Computed values

compound & space group & system & method & remark & result \\
\hline
α-quartz SiO2 & P3221 & Al on Si's site next to F on O's site, charge -1, spin 1/2, about C1 symmetry, nucleus: O with 1 Si at 1.57 Å and 1 Al at 1.72 Å, 3.76 Å from the atom with the most spin & r²SCAN on HSE06 geometries & this charge is never the stable one & quadrupole coupling eQVzz/h of ¹⁷O -3.60 MHz; net spin on the atom (in its Voronoi cell) 0.014 electrons \\
monoclinic hafnium(IV) oxide & P2$_{1}$/c & (Si$_{\mathrm{Hf}}$ + O$_{\mathrm{i}}$) complex, charge +1, spin 1/2, about C1 symmetry, nucleus: O with 1 O at 1.32 Å, 1 Si at 1.83 Å and 1 Hf at 2.68 Å, part of the defect and with the most spin & DD-PBE0 on HSE06 geometries & the sign means little, as η is near 1 & quadrupole coupling eQVzz/h of ¹⁷O 12.1 MHz \\